Q: What does r2SCAN give for an As–B defect pair (As_N–B_Ga) in α-gallium nitride (charge +2, atom: B with 3 N at 1.53 to 1.55 Å and 1 As at 2.16 Å, part of the defect)?
A: The net Bader charge on B in the ground state is 2.08 e.

Task: estimate the r²SCAN on r²SCAN+rVV10 geometries result for a B atom (in BCl2; bonded to 2 Cl, and to O of the surface) of reacted BCl3 (split into BCl2 (on O) and CH3Cl (with CH3 from the slab, with no bond to the surface)) on SiO2(101) (α-cristobalite, 4.9 OCH3 nm⁻²) (coverage 0.61 × 10¹⁴ cm⁻²) (remark: other products may be lower).
Answer: B Bader charge (ground state) 2.19 e, Bader charge of B with the core hole (hole charge included) 1.21 e and core-hole-induced increase in the adsorbate's Bader electron count (overestimates CT) 0.48

Task: estimate the r²SCAN on r²SCAN+rVV10 geometries result for a B atom (bonded to 3 C, and to Si and Ni of the surface) of intact adsorbed BMe3 on clean NiSi(010) (Pnma setting, b the shortest axis) (coverage 0.89 × 10¹⁴ cm⁻²) (remark: the thin slab distorts; the surface is metastable, as it has a lower form).
Answer: B Bader charge (ground state) 1.51 e, Bader charge of B with the core hole (hole charge included) -0.28 e and core-hole-induced increase in the adsorbate's Bader electron count (overestimates CT) 1.00

Q: What does r2SCAN give for an Al–N defect pair (Al_B–N_B) in hexagonal boron nitride (defect charge +2, lattice constants taken from experiment)?
A: The Bader effective charge of an individual B atom at a distance of 4.2 Å from the defect center is 2.22 e.